Within LAK ΔSCF on r2SCAN geometries, an O atom (neighbours In at 2.03 Å (which has 5 O), In at 2.09 Å (6 O), In at 2.16 Å (4 O); 3.35 Å from the defect) at an O vacancy (charge 0; the missing O was bonded to 3 In and 1 Ga; nearest metals In at 1.7 Å, Ga at 1.8 Å, In at 2.4 Å, In at 2.6 Å and Zn at 3.3 Å) in underdense amorphous InGaZnO$_{4}$ of density 5.53 g/cm³ (remark: not checked against measurements; a learned potential made the glass) is found to have an O 1s chemical shift in binding energy, referenced to the average of all O sites in the defect-free film of -1.06 eV.